interstitial Rh atom in borosilicate glass with a B:Si ratio of 4:15, charge state q = +1, arithmetic mean over cells by DFT (r2SCAN) (remark: the glass is a bond-switching model) -> Bader charge of Rh in the initial-state minimum before the hop 0.76 e, total magnetic moment in the initial state of migration 2 μ_B, first-neighbor distance of Rh at the starting point of the migration path 2.30 Å, strain energy of the glass in the initial state of migration 0.51 eV
MoP (space group P-6m2), Rh migration by the vacancy mechanism, on P's site, paired with a vacancy of P by DFT (r2SCAN) -> net atomic charge of Rh from Bader analysis, lowest-energy state -0.41 e, Rh magnetic moment in the lowest-energy configuration 0 μ_B, defect relaxation volume in the ground state -3.0 Å3, d_min(Rh-P) in the lowest-energy configuration 2.34 Å, d_min(Rh-Mo) in the lowest-energy configuration 2.51 Å
bare Rh(111) surface, surface Rh atom (bonded to 9 Rh, and to O of the adsorbate; 0.1 Å above the adsorbate-free surface's top heavy atom) beside intact adsorbed WOCl4, areal coverage of 1.01 per square nanometer by r²SCAN on r²SCAN+rVV10 geometries (remark: partly dissociated, with a bond stretched by over 18%; at best metastable, as a reacted form is lower) -> ground-state Bader charge of Rh 0.12 e, Bader charge on core-ionised Rh, counting the hole's positive charge -0.01 e
additional rhodium atom in the amorphous Al3O3N matrix, in the -1 charge state, mean over the most stable site of each cell by DFT (r2SCAN) (remark: a learned potential made the glass) -> net atomic charge of Rh from Bader analysis -0.90 e, total spin moment of the cell 0.0 μ_B
additional rhodium atom in the amorphous HfAl2O5 matrix, charge state q = 0, arithmetic mean over cells by DFT (r2SCAN) (remark: a learned potential made the glass) -> Bader charge of Rh in the initial-state minimum before the hop 0.03 e, total magnetic moment in the initial state of migration 1 μ_B, first-neighbor distance of Rh at the starting point of the migration path 2.02 Å, strain energy of the glass in the initial state of migration 1.24 eV
an extra Rh atom in amorphous Na2Si2O5, charge +2, mean over cells' lowest sites by DFT (r2SCAN) (remark: a learned potential made the glass) -> net atomic charge of Rh from Bader analysis 0.98 e, total spin moment of the cell 1 μ_B
Ta2C (space group P-3m1), Rh migration by the interstitial mechanism by DFT (r2SCAN) -> net atomic charge of Rh from Bader analysis, lowest-energy state -1.67 e, Rh magnetic moment in the lowest-energy configuration 0 μ_B, defect relaxation volume in the ground state 19.3 Å3, d_min(Rh-Ta) in the lowest-energy configuration 2.29 Å
TiAlN2 (space group I4_1/amd), interstitial Rh atom, alloy with an ordered atomic arrangement by DFT (r2SCAN) -> q_Bader(Rh) -0.77 e, local magnetic moment on Rh 0 μ_B, defect relaxation volume 26.1 Å3, d_min(Rh-N) 1.95 Å, d_min(Rh-Al) 2.15 Å, d_min(Rh-Ti) 2.36 Å